{"compound": "Mg9Co2K", "space_group": "P6/mmm, no. 191", "system": "on the lattice of KCo2In9", "method": "LAK", "calculated band gap [eV]": 0.00}
{"compound": "Mo2WTaP4", "space_group": "Cm, no. 8", "system": "-2% biaxial strain in the (100) plane", "method": "PBE", "calculated band gap [eV]": 0.00}
{"compound": "Al3TiN4", "space_group": "Pm, no. 6", "method": "PBEsol", "calculated band gap [eV]": 0.00}
{"compound": "AlBP2", "space_group": "Pm, no. 6", "system": "+1% uniaxial strain along [001], other dimensions held", "method": "PBE", "calculated band gap [eV]": 0.62}
{"compound": "GaCu2ScO4", "space_group": "P-3m1, no. 164", "system": "at 12 GPa", "method": "PBEsol", "calculated band gap [eV]": 1.37}
{"compound": "FeCeSi", "space_group": "P4/nmm, no. 129", "method": "PW91", "calculated band gap [eV]": 0.00}
{"compound": "Pb3HfSn2O9", "space_group": "Cmmm", "method": "HSE06@PBE", "calculated band gap [eV]": 3.82}
{"compound": "ordered AuCl0.5I0.5", "space_group": "Amm2, no. 38", "method": "HSE06+SOC", "calculated band gap [eV]": 0.24}
{"compound": "Zn5MgS5Te", "space_group": "P3m1, no. 156", "method": "PBE", "calculated band gap [eV]": 0.00}
{"compound": "Zr2BiKO6", "space_group": "Pmm2, no. 25", "system": "at 5 GPa", "method": "AM05", "calculated band gap [eV]": 3.39}
{"compound": "TiAl2PbO6", "space_group": "R32, no. 155", "method": "PBEsol", "calculated band gap [eV]": 0.84}
{"compound": "Sn2LaKO6", "space_group": "Amm2, no. 38", "system": "on the lattice of KLaTi2O6", "method": "HSEsol", "calculated band gap [eV]": 4.92}
{"compound": "Zr2TiPb3O9", "space_group": "Cmmm, no. 65", "system": "at 6 GPa", "method": "PBEsol", "calculated band gap [eV]": 2.49}
{"compound": "ordered WS1.5Se0.5", "space_group": "P3m1, no. 156", "method": "rev-vdW-DF2", "calculated band gap [eV]": 0.00}
{"compound": "HgCd5S3Te3", "space_group": "P3m1, no. 156", "system": "+2% biaxial strain in the (11-20) plane", "method": "RPBE", "calculated band gap [eV]": 0.00}
{"compound": "BaAlGeH", "space_group": "P3m1", "method": "PBE", "calculated band gap [eV]": 0.71}
{"compound": "SnGe2SiO8", "space_group": "C2/m, no. 12", "method": "HSE06@PBE", "calculated band gap [eV]": 3.83}
{"compound": "half-Heusler NiHfSi", "system": "at 16 GPa", "method": "PBE0", "calculated band gap [eV]": 1.66}
{"compound": "SnHfSr2O6", "space_group": "I4/m, no. 87", "method": "B3LYP", "calculated band gap [eV]": 5.90}
{"compound": "Al2InPAs2", "space_group": "I-4m2, no. 119", "method": "PW91", "calculated band gap [eV]": 1.04}
{"compound": "Sn2Cu3Ag3", "space_group": "Pmm2, no. 25", "method": "MS2", "calculated band gap [eV]": 0.00}
{"compound": "ordered MoS1.5Te0.5", "space_group": "P3m1, no. 156", "system": "-1% uniaxial strain along [11-20]", "method": "LDA", "calculated band gap [eV]": 0.27}
{"compound": "Mo3VSe8", "space_group": "Imm2, no. 44", "method": "LDA", "calculated band gap [eV]": 0.00}
{"compound": "Nb2Ag2O3Se3", "space_group": "R3, no. 146", "system": "at 16 GPa", "method": "PBE", "calculated band gap [eV]": 0.00}